{"formula": "non-crystalline SiO2 bearing 4.1 surface OH groups per nm²", "case": "reaction (O)2GaMe* + H2O → (O)2Ga(OH)* + CH4 (co-reactant's ligand exchange; following O-H* + GaMe3 → O-GaMe2* + CH4 and then O-H* + O-GaMe2* → (O)2GaMe* + CH4; the grafted Ga is bonded to two O of the surface), slab area 1.45 nm² per cell", "xc": "transition-state theory on HSE06-D3(BJ)//r²SCAN+rVV10 with a CCSD(T) cluster correction", "remark": "r2SCAN+rVV10 missed its lab check on barriers; one patch of a glass that a learned potential made", "common logarithm of the reaction rate in s⁻¹ per open site under 1 Torr of reactant gas at 200 °C": -6.3, "common logarithm of the reaction rate in s⁻¹ per open site under 1 Torr of reactant gas at 300 °C": -4.8, "common logarithm of the reaction rate in s⁻¹ per open site under 1 Torr of reactant gas at 400 °C": -3.7, "log10 k for the surface reaction of the adsorbed reactant (k in s⁻¹, 100 °C)": -10.9, "log10 k for the surface reaction of the adsorbed reactant (k in s⁻¹, 200 °C)": -5.8, "log10 k for the surface reaction of the adsorbed reactant (k in s⁻¹, 300 °C)": -2.6}